formula, method, result
the reaction H2O* → OH* + H* on Ni/Si-terminated NiSi(111), rev-vdW-DF2, "breaking O-H bond distance at the TS 1.25 Å; rigid-slab imaginary frequency at the first-order saddle point, given as a positive number 1305 cm^-1; net adsorbate charge at the transition state from Bader analysis -0.41 e; zero-point energy contribution to the forward activation barrier -0.16 eV"
elementary step H2O* + F* → HF* + OH* on Mo(321), rev-vdW-DF2, "breaking O-H bond distance at the TS 1.30 Å; H···F distance in the TS geometry (bond making) 1.09 Å; rigid-slab imaginary frequency at the first-order saddle point, given as a positive number 152 cm^-1; net adsorbate charge at the transition state from Bader analysis -0.70 e; zero-point energy contribution to the forward activation barrier -0.06 eV"
the reaction CH3C(CH)OH* → CH3C(CH)O* + H* on Si-terminated MnP-type RhSi(011) (axes b < a < c), rev-vdW-DF2, "breaking O-H bond distance at the TS 1.23 Å; rigid-slab imaginary frequency at the first-order saddle point, given as a positive number 1157 cm^-1; net adsorbate charge at the transition state from Bader analysis -0.97 e; zero-point energy contribution to the forward activation barrier -0.16 eV"
elementary step CH3OH* + O* → CH3O* + OH* on Ru(10-11), rev-vdW-DF2, "breaking O-H bond distance at the TS 1.21 Å; H···O distance in the TS geometry (bond making) 1.23 Å; rigid-slab imaginary frequency at the first-order saddle point, given as a positive number 916 cm^-1; net adsorbate charge at the transition state from Bader analysis -0.91 e; zero-point energy contribution to the forward activation barrier -0.13 eV"